Computed values

Q: What does LDA give for perovskite-phase SrZrO3 with Mg occupying 1 of the Zr sites and La occupying 2 of the Sr sites in 8 formula units (most favorable arrangement found, cell and ions relaxed, space group P1, referred to pseudo-cubic axes a ≤ b ≤ c) (remark: not checked against measurements; the cell is polar, so this may be a frozen ferroelectric's response; includes local shifts around the defects)?
A: The ionic dipole moment per unit volume from formal charges is 4.2 μC/cm².

Task: estimate the r2SCAN+rVV10 result for a 2-atom Ni cluster on TiN(111) capped by 1 ML F occupying the N sites of the following layer (not reacted with the substrate) (remark: this method missed its lab check; rests on an intact structure that is metastable against reacting with the surface; the flat form may be barely stable, or a saddle; an idealized termination).
Answer: energy change on going from the flat-lying to the heaped or upright form -0.08 eV

Task: estimate the LAK on r2SCAN geometries result for a Ga atom (neighbours O at 1.84, 1.89, 1.91 and 2.02 Å; nearest metal Ga at 3.15 Å; 5.85 Å from the defect) at an O vacancy holding one H (charge 0; as H on metal; the missing O was bonded to 1 In and 2 Ga; nearest metals Ga at 1.9 Å, In at 2.2 Å, Ga at 2.3 Å, Ga at 3.1 Å and Ga at 3.5 Å) in amorphous InGaO_x (In/Ga = 1/5) (remark: not checked against measurements; a learned potential made the glass; the isotropic part lacks core polarization; this form is never the stable one in HSE06).
Answer: isotropic average Tr(A)/3 of the ⁶⁹Ga hyperfine tensor 99.0 MHz, ⁶⁹Ga hyperfine tensor eigenvalue closest to zero 94.0 MHz, intermediate-magnitude principal value of the ⁶⁹Ga hyperfine tensor 95.0 MHz and largest-magnitude ⁶⁹Ga A-tensor principal component 107 MHz

Task: estimate the PBEsol ΔSCF on r2SCAN+rVV10 geometries result for a C atom (bonded to 3 F and C; C-F 1.31 to 1.43 Å, C-C 1.54 Å) of intact adsorbed hexafluoroacetylacetone (enol) on pristine (001) facet of m-HfO2 (adsorbate coverage of 0.95 per nm²) (remark: its lab check passed, but had no case like this; the surface is metastable, as it has a lower form; at best metastable, as a reacted form is lower; a bond of the surface opens; less sure, as electrons probably drifted into a level that the hole pulls down).
Answer: C 1s core ionization energy (relative to the vacuum level of the surface with no adsorbate, calibrated using one experimental peak) 297.93 eV

Q: What does r2SCAN+rVV10 give for a loss peak (mostly the O-H stretch of hydrogen-bonded OH bonded to Si) in the infrared difference spectrum (after less before, reacting groups only, field normal to the surface, 20 cm-1 line width) of the step O-H* + O-Ru(EtCp)* → (O)2Ru* + EtCpH (earlier: Ru(EtCp)(dmpd) binds at O-H and loses dmpd as Hdmpd; dmpd = 2,4-dimethylpentadienyl) on amorphous SiO2 slab bearing 4.1 OH per square nanometer of surface (lateral cell size 1.5 nm²) (remark: such values missed their lab check in r2SCAN+rVV10; one small patch, and a learned potential made the glass; the product may have lower forms)?
A: The harmonic vibrational frequency is 2783 1/cm.

Task: estimate the HSE06 result for substitutional N on the O site next to substitutional N on the O site in hafnium zirconate (HfZrO4) [Pc] (polar orthorhombic phase, Hf and Zr in alternate (001) planes, charge +1, spin 1/2, on the O site with 1 Hf and 2 Zr at a mean 2.11 Å and the O site with 1 Hf and 2 Zr at a mean 2.11 Å, about C1 symmetry, nucleus: Zr with 6 O at 2.11 to 2.34 Å and 1 N at 2.19 Å, 3.03 Å from the atom with the most spin) (remark: the isotropic part is numerically unsure by about 3 MHz; the isotropic part lacks core polarization).
Answer: ⁹¹Zr principal hyperfine coupling constant of smallest magnitude -48.2 MHz, ⁹¹Zr hyperfine interaction tensor eigenvalue of second-largest magnitude -49.3 MHz and ⁹¹Zr hyperfine interaction tensor eigenvalue of greatest magnitude -72.4 MHz

Q: What does HSE06 ΔSCF on r2SCAN+rVV10 geometries give for a C atom (in C12H33N4Zr; bonded to 3 H and C; C-C 1.51 Å) of reacted Zr(NEtMe)4 (turned into C12H33N4Zr (with H from the slab, on O)) on amorphous Al2O3 bearing 7.2 OH groups per square nanometer (adsorbate coverage of 0.45 per nm²) (remark: its lab check passed, but had no case like this; one small patch, and a learned potential made the glass; the surface is metastable, as it has a lower form; other products may be lower)?
A: The C 1s core ionization energy (relative to the vacuum level of the surface with no adsorbate, calibrated using one experimental peak) is 290.54 eV.

Q: What does B3LYP-D4/C-PCM give for the second intermediate in the aqueous cleavage of the Zr-O bond of ZrF3-OSi(OH)3 (a cluster model of a silicate of Zr) by HF (3 further explicit waters, etchant at 1 mol/L, a path on which the metal first binds the new group; at this point: with the bond whole and a new group other than water on the metal)?
A: The length of the Zr–O bond to the leaving group is 2.297 angstrom.

Q: What does DD-PBE0 on HSE06 geometries give for substitutional Ti on the Zr site next to substitutional F on the O site in baddeleyite (zirconium(IV) oxide) (charge -1, spin 1, on the O site with 3 Zr at a mean 2.09 Å, about C1 symmetry, nucleus: O with 3 Zr at 2.12 to 2.20 Å and 1 Ti at 2.24 Å, 2.24 Å from the atom with the most spin)?
A: The a_iso(¹⁷O) is 2.17 MHz, the ¹⁷O dipolar hyperfine coupling T (A∥ = a_iso + 2T) is -0.82 MHz, the eQV_zz/h at the ¹⁷O nucleus is -0.73 MHz and the integrated spin magnetization in the atom's Voronoi volume is 0.034 electrons.

Task: estimate the HSE06 on r2SCAN+rVV10 geometries result for P42/nmc ZrO2 containing 6.25 cation% Al, 3.12 cation% Si and compensating vacancies on 1.56% of O sites (fully relaxed, single Zr29Al2SiO63 SQS) (remark: not checked against measurements; the polar phase is strongly distorted).
Answer: top of the occupied states relative to that of the polar Pca2_1 phase, anion-aligned -0.04 eV and E_CBM − E_CBM(polar Pca21 phase), aligned at the anions 0.33 eV

Q: What does harmonic transition-state theory on optB88-vdW//rev-vdW-DF2 give for the reaction (CH3)3CNH2* → (CH3)3CNH* + H* on Mo(110) precovered with 5.3 Br per nm² (1.12 nm² cell) (remark: the same calculation in rev-vdW-DF2 missed its lab check on clean surfaces' barriers; the layer rearranges into a higher form than its reference, and a lower one may exist; may be too fast, as any rise to the separated fragments isn't counted)?
A: The base-10 logarithm of the forward reaction rate constant in s⁻¹ at 200 °C is 3.4, the base-10 logarithm of the forward reaction rate constant in s⁻¹ at 300 °C is 5.1 and the base-10 logarithm of the forward reaction rate constant in s⁻¹ at 400 °C is 6.4.

Q: What does DLPNO-CCSD(T)/CBS//B3LYP-D4 plus ωB97M-V/SMD solvation give for the aqueous cleavage of the Si-C bond of Si(OH)F2-CH2SiH3 (a cluster model of SiC or SiCO) by NH2O⁻ (3 further explicit waters, etchant at 1 mol/L, associative path) (remark: this method missed its lab check)?
A: The Δ‡G at 25 °C (greatest increase from the reactants or any preceding local minimum, counting those off the path) is 125.8 kJ/mol and the lg(k/s⁻¹) per bond from Eyring theory at 25 °C and c(etchant) = 1 mol/L is -9.2.

Task: estimate the HSE06 result for a missing Si atom near the Al2O3/4H-SiC(0001) interface (5.9 Å into 4H-SiC from interface 1 (Si face, (0001), 4H-SiC/Al2O3), site bonded to 4 C) (remark: one site in one model; this method missed its lab check).
Answer: isotropic hyperfine constant a_iso for C-13 on the atom carrying the most spin, charge state -3 121.8 MHz

Task: estimate the r2SCAN+rVV10 result for the reaction Mg* + Zn(CH3)2(g) → [1 Zn in Mg's place]* + Mg(CH3)2(g) at a top Mg atom (originally bonded to 5 O) on bare MgO(100) (1.41 nm² cell) (remark: not checked against measurements).
Answer: conversion-step reaction energy (negative = exothermic) 2.96 eV

Task: estimate the r2SCAN+rVV10 with HSE06 band edges result for Ga on Al's site in Al2SbAs [P-4m2] (an ordered alloy, with the pure elements as reservoirs) (remark: not checked against measurements).
Answer: ΔH_f (E_F = E_VBM + E_g/2) 0.22 eV and defect charge state q (E_F at midgap) 0.00 e

Task: estimate the harmonic transition-state theory on RPBE//rev-vdW-DF2 result for the reaction AlH3(N(CH3)3)* → AlH3* + N(CH3)3* on Ir(111) precovered with 6.8 Cl per nm² (1.03 nm² cell) (remark: only an estimate, as no saddle converged; may be too fast, as any rise to the separated fragments isn't counted).
Answer: log10(reaction probability per collision from the gas) at 300 °C, site blocking by the layer ignored 0.0

Task: estimate the HSE06-D3(BJ)//r2SCAN+rVV10 result for the etch step (*Ge)Ge(OH)3 + HF(g) → *GeH + GeF(OH)3(g) (HF breaking the last Ge-Ge back bond) on Ge(111) with a monolayer of H (one on each outermost Ge atom) (periodic slab with a lateral area of 1.25 nm²) (remark: its k-points omit Γ, so the gap may be too wide).
Answer: theoretical E_gap (thin slab, incl. surface states, before reaction) 1.82 eV, energy of the highest occupied state of the initial slab, referenced to vacuum -5.00 eV, vacuum-aligned LUMO level of the starting slab -3.18 eV, theoretical E_g of the thin slab at the TS, surface states included 1.83 eV, theoretical HOMO–LUMO gap of the thin slab after the step (including surface states, any gaseous product removed) 1.82 eV and highest occupied orbital energy ε_HOMO of the slab relative to E_vac (post-step, any volatile product removed) -4.87 eV

Q: What does r2SCAN molecular dynamics give for the recoil ejection of CuO from the surface of (111)-oriented copper with 1.5 × 10¹⁴ oxygen atoms/cm² added to its bare surface (recoil of 7.744 eV along the outward normal given to the entire CuO group with the ligands it shares with neighbours, 9 Cu–Cu and 2 O–Cu surface bonds, Cu 1.09 Å beneath the top atom, cell area 0.66 nm², 0 K, one trajectory)?
A: The maximum magnitude of the restoring force acting on the outgoing CuO is 3.53 eV/Å, the Δz of CuO at F_max is 1.49 angstrom, the θ of ejected CuO (from the normal, on clearing the surface) is 48 deg, the lateral kinetic energy of CuO as it clears the surface is 0.21 eV, the KE_rot + KE_vib of CuO as it clears the surface is 0.41 eV and the E_kin of the slab at the instant the ejected CuO clears the surface is 0.34 eV.

Q: What does LAK on r2SCAN geometries give for an O atom (bonded to 1 Ga and 3 Zn; 3.75 Å from the defect) at an O vacancy (charge 0; the missing O was bonded to 1 Ga and 3 Zn; nearest metals Zn at 1.4 Å, Zn at 1.8 Å, Zn at 2.1 Å, Ga at 2.2 Å and Ga at 3.5 Å) in amorphous GaZnO_x (Ga/Zn = 1/1) (remark: such values missed their lab check; a learned potential made the glass)?
A: The ¹⁷O quadrupolar coupling constant C_Q is -2.95 MHz.

Q: What does r2SCAN+rVV10 give for a short-circuited Ni(001)/Hf0.5Zr0.5O2(001)/Ni(001) capacitor with the film in the ferroelectric Pca2_1 phase (10-cation-layer ordered-alloy film, fcc Ni coherently strained to it, single domain, atomically abrupt interfaces, cubic fluorite as the polarization reference, P pointing from layer 1 to the last layer) (remark: not checked against measurements)?
A: The out-of-plane polar cation–anion displacement δ_z in cation plane 2 is 0.30 angstrom, the out-of-plane polar cation–anion displacement δ_z in cation plane 3 is 0.31 angstrom, the out-of-plane polar cation–anion displacement δ_z in cation plane 4 is 0.31 angstrom, the out-of-plane polar cation–anion displacement δ_z in cation plane 5 is 0.31 angstrom, the out-of-plane polar cation–anion displacement δ_z in cation plane 6 is 0.31 angstrom and the out-of-plane polar cation–anion displacement δ_z in cation plane 7 is 0.31 angstrom.

Task: estimate the r2SCAN result for an O atom (bonded to 1 In and 3 Zn; 3.94 Å from the defect) at interstitial H (charge -1; as H on metal; nearest metals Zn at 1.6 Å, In at 2.0 Å, Zn at 2.4 Å, Zn at 2.6 Å and Zn at 3.2 Å) in amorphous oxide with a metal composition of In:Ga:Zn = 5:1:6 (remark: such values missed their lab check; a learned potential made the glass; usually not the lowest form at this charge; includes a lasting rearrangement of the glass).
Answer: ¹⁷O quadrupolar coupling constant C_Q 2.49 MHz and quadrupole asymmetry parameter η 0.45

Q: What does r2SCAN+rVV10 give for the band of the less bonded N-H stretch of hydrogen-bonded NH2 bonded to Hf and Si (one mode per cell) at the reacting site before the step N-HfCl2(NH2)* + NH3 → N-HfCl(NH2)2* + HCl (earlier: HfCl4 binds at N-H and loses Cl as HCl, then NH3 replaces the grafted group's Cl with NH2, releasing HCl) on β-Si3N4(0001) with 6.0 NH2 and 6.0 NH per nm² (1.5 nm² cell) (remark: such values missed their lab check in r2SCAN+rVV10)?
A: The harmonic vibrational frequency is 3514 1/cm and the harmonic frequency ω of the deuterated analog (D for H) is 2578 1/cm.

Task: estimate the PBEsol on HSE06 geometries result for a Si dangling bond (backed by three N) with P in place of the Si (charge +1; spin moment 1 μB; 2.0 Å into the amorphous Si3N4 from the interface; nearest its centre are P at 0.0 Å, N at 1.6 Å and N at 1.6 Å) in a stack of SiO2 on Si3N4 (remark: atoms' shifts narrowly missed their lab check; one small model of the interface).
Answer: change in N 1s binding energy on introducing the defect (initial-state model, single atom, lower in value of 2 kinds of site 1.6 Å from the defect centre) 1.65 eV, defect-induced ΔE_B(N 1s) (initial state, one atom 1.6 Å from the defect center, higher of 2 distinct values there) 1.90 eV, change in initial-state N 1s binding energy caused by the defect at one atom 1.7 Å from its centre 1.76 eV, mean defect-induced chemical shift of the silicon 2p binding energy (initial state, 2 atoms at 2.8 Å from the defect centre) 0.85 eV, change in initial-state Si 2p binding energy caused by the defect at one atom 3.0 Å from its centre 0.85 eV and change in initial-state Si 2p binding energy caused by the defect at one atom 3.1 Å from its centre 0.84 eV

Q: What does RPBE//r2SCAN+rVV10 give for the etch step O3(g) → O (on 1 C) + O2 (on 1 C) (O3 breaking its O-O bond) on bare diamond(100), with symmetric dimers (2×1) (1.01 nm² cell) (remark: not checked against measurements; its electronic state is in doubt; r2SCAN+rVV10's magnetism here may be an artefact)?
A: The reaction energy with the separated reactants as the zero of energy is -3.57 eV.